{"compound": "La₀.₉Zr₀.₁O₀.₇₉₁N₀.₅₀₆ glass", "method": "r2SCAN+rVV10", "remark": "a learned potential made the glass", "constant-volume specific heat (harmonic approximation, 500 K) [kJ/(kg K)]": 0.350, "constant-volume specific heat (harmonic approximation, 600 K) [kJ/(kg K)]": 0.357}
{"compound": "Hf₁₆.₆₇Si₁₆.₆₇O₆₆.₆₇ glass", "system": "arsenic substitutional on hafnium (As_Hf)", "method": "HSE06 hybrid DFT", "remark": "this method failed its lab check; a learned potential made the glass", "σ[ε(+1/0)] over sites, level referenced to the VBM [eV]": 0.51, "σ[ε(0/-1)] over sites, level referenced to the VBM [eV]": 0.44, "σ[ε(+1/-1)] over sites, level referenced to the VBM [eV]": 0.45}
{"compound": "amorphous indium-gallium-zinc-oxygen (14.3 at.% In, 14.3 at.% Ga, 14.3 at.% Zn and 57.1 at.% O)", "system": "substitutional aluminum impurity at the gallium site (Al_Ga)", "method": "HSE06 hybrid DFT", "remark": "this method failed its lab check; a learned potential made the glass", "σ[ε(+1/0)] over sites, level referenced to the VBM [eV]": 0.25}
{"compound": "40.4ZnO-31.9GeO₂-21.3WO₃-6.4Ga₂O₃ glass (mol%)", "method": "r2SCAN+rVV10", "remark": "a learned potential made the glass", "mean Born effective charge of gallium [e]": 3.09, "mean Born effective charge of germanium [e]": 3.44, "mean Born effective charge of oxygen [e]": -1.84, "mean Born effective charge of tungsten [e]": 4.76, "mean Born effective charge of zinc [e]": 2.28}
{"compound": "SiO₀.₃₃₂N₁.₁₁₂ glass", "method": "r2SCAN+rVV10", "remark": "a learned potential made the glass", "density [g/cm³]": 2.95}
{"compound": "Ge₂₆As₁₉Sn₅Te₅₀ glass", "method": "r2SCAN meta-GGA", "remark": "a learned potential made the glass", "zero-frequency dielectric constant": 27.365}
{"compound": "65.6ZnO-31.8SnO₂-2.6In₂O₃ glass (mol%)", "method": "r2SCAN+rVV10", "remark": "a learned potential made the glass; this method failed its lab check; its conductivities tend to be low", "thermal conductivity at 100 K from Allen-Feldman theory [W m-1 K-1]": 0.454, "thermal conductivity at 150 K from Allen-Feldman theory [W m-1 K-1]": 0.592, "thermal conductivity at 200 K from Allen-Feldman theory [W m-1 K-1]": 0.686, "thermal conductivity at 250 K from Allen-Feldman theory [W m-1 K-1]": 0.750, "thermal conductivity at 400 K from Allen-Feldman theory [W m-1 K-1]": 0.848, "thermal conductivity at 500 K from Allen-Feldman theory [W m-1 K-1]": 0.877}
{"compound": "amorphous Si55Al45 oxynitride with 31% N", "method": "r2SCAN+rVV10", "remark": "a learned potential made the glass", "constant-volume specific heat (harmonic approximation, 100 K) [kJ/(kg K)]": 0.213, "constant-volume specific heat (harmonic approximation, 150 K) [kJ/(kg K)]": 0.375, "constant-volume specific heat (harmonic approximation, 200 K) [kJ/(kg K)]": 0.519, "constant-volume specific heat (harmonic approximation, 250 K) [kJ/(kg K)]": 0.641, "constant-volume specific heat (harmonic approximation, 300 K) [kJ/(kg K)]": 0.742, "constant-volume specific heat (harmonic approximation, 400 K) [kJ/(kg K)]": 0.889}